Calculated properties

Formula  Theory  Ir-H distance (reacting bond in the first reactant) [Å]  Ir-H Mayer bond order (reacting bond in the first reactant)  Hirshfeld charge on the Ir in the first reactant [e]
abstraction reaction IrH(CO)4 + O → Ir(CO)4 + OH in the gas phase  ωB97X-D3(BJ)  1.62  0.76  -0.02